Calculated properties

[ωB97M-V//r²SCAN+rVV10] Ti(OMe)4 adsorbed on α-cristobalite SiO2(101) with 2.4 OSiMe3 and 2.4 OH per nm², coverage 0.61 × 10¹⁴ cm⁻², molecular state (remark: not checked against measurements; one of several forms of this termination; counts from the monomer, though the vapour can be largely dimers): adsorption energy (negative if bound) = -1.01 eV